r²SCAN+rVV10 run on santite (KB5O6(OH)4·2H2O) finished: calculated Eg^dir = 6.26 eV
r²SCAN+U run on Mn2SiO4 (Pnma) finished: calculated Eg^dir = 2.80 eV